formula  space group  method  mean atomic volume [Å3/atom]
AlGaNP  Pmc2$_1$  DFT-r2SCAN  15.1
SnPtBaSi$_2$  I4mm  optB86b-vdW  22.2